Calculated properties

orthorhombic Ta2NbW3Mo6 (Immm), (001) facet, film thickness 20.1 Å
functional: r2SCAN+SOC
remark: doubtful: it includes the strain energy of another functional's geometry
γ_surf: 3.2 J m-2

tetragonal Pt2Pd9Cu (P4/mmm), Cd(Pd) (site 4 of 4), with 11.1% cadmium
functional: GGA-PBEsol
D(E) averaged from about 0.4 eV below to about 0.4 eV above E_F: 1.244 states/eV per atom

monoclinic Sr2GeNAs (P21/m), (010) facet, film thickness 7.9 Å
functional: HSE06 hybrid DFT
EA: 2.4 eV

orthorhombic Au6Ag2Ge (Cmmm)
functional: GGA-PBEsol
remark: without LO-TO splitting
highest-frequency Γ mode without LO–TO splitting: 168 cm⁻¹